First-principles data

1. amorphous La2Si2O7, reaction Si-O + NH3 → Si-NH2 + H-O of one molecule with one Si-O bond, at one 1.63 Å bond picked for a low transition state, with the attacked Si bonded to 4 O, and the leaving O to 1 Si and 2 La at angles of 100° and 130° to the bond, with the molecule beside it, before it reacts: r2SCAN+rVV10 (remark: a learned potential made the glass; other bonds change too) distance from the attacked Si to the leaving O 1.65 Å, distance from the attacked Si to the molecule's N 3.39 Å, distance from the molecule's N to the transferred H 1.02 Å, distance from the leaving O to the transferred H 2.21 Å
2. the reaction Si3H8* → SiH3SiH2* + SiH3* on Si-terminated C54-TiSi2(111) precovered with 4.4 CH3CH(CH3)O per nm², 1.36 nm² cell: optB88-vdW//rev-vdW-DF2 (remark: the same calculation in rev-vdW-DF2 missed its lab check on clean surfaces' barriers; the layer has a lower arrangement that the search missed; the saddle has no imaginary mode on a rigid slab; the surface itself rearranges; counts from the reactant's rearranged layer; the top may be too high, as its layer is in a higher form than the reactant's; the search may have missed a lower arrangement of the layer; it binds differently on the clean surface) energy of the transition state less that on the clean surface, both relative to the gas 2.51 eV